Computed values

- NbZr₃HfS₁₀ (space group P3m1), substitutional antimony impurity at the sulfur site (Sb_S) (site 7 of 10), 1 in 30: r2SCAN+D3(BJ) lattice parameter along the a axis 3.612 Å, lattice parameter c 29.16 Å, ⟨dNN⟩ (dopant site, 3-fold coordination) 2.903 Å, lattice volume change on a per-atom basis 0.366 %